When a C atom (bonded to 3 H and Si; one of 2 alike) of intact adsorbed SiMe2(NMe2)2 on bare Al(111) surface (surface coverage 0.91 nm⁻²) is calculated with r²SCAN on r²SCAN+rVV10 geometries, the Bader charge of C (ground state) is -0.77 e.